Computed values

At the HSE06 level, a complex of an oxygen-site vacancy and a strontium-on-hafnium substitution in baddeleyite-type HfO2 (charge +1, spin 1/2, on the O site with 3 Hf at a mean 2.08 Å, about C1 symmetry, nucleus: Sr with 7 O at 2.29 to 3.08 Å, part of the defect, 2.34 Å from the atom with the most spin) (remark: this charge is never the stable one; the isotropic part lacks core polarization) shows a ⁸⁷Sr principal hyperfine coupling constant of smallest magnitude of -4.72 MHz, a strontium-87 hyperfine tensor eigenvalue with the middle absolute value of -4.91 MHz and a ⁸⁷Sr hyperfine principal component Azz (largest in magnitude) of -17.1 MHz.